Calculated properties

ordered Cd0.5Zn0.5Se0.5Te0.5 (P3m1, #156) was studied in PBE (remark: without LO-TO splitting), where its highest-frequency Γ mode without LO–TO splitting equals 183 cm⁻¹.